First-principles data

wurtzite aluminum nitride (space group P6_3mc), Ca_Al-Zr_Al pair, charge +1, spin 1/2, about C1 symmetry, nucleus: Ca with 5 N at 2.16 to 2.76 Å, part of the defect, 2.19 Å from the atom with the most spin by HSE06 hybrid DFT (remark: the sign means little, as η is near 1) -> quadrupole coupling constant e²qQ/h of ⁴³Ca 2.97 MHz, quadrupolar asymmetry parameter η_Q 0.92
wurtzite GaN (space group P63mc), Be on Ga's site next to Ca on Ga's site, charge -1, spin 1/2, about C1 symmetry, nucleus: Ca with 4 N at 2.20 to 2.25 Å, part of the defect, 2.25 Å from the atom with the most spin by PBEsol on HSE06 geometries -> quadrupole coupling constant e²qQ/h of ⁴³Ca -1.82 MHz, spin-up minus spin-down electron count in the atom's Voronoi cell 0.042 electrons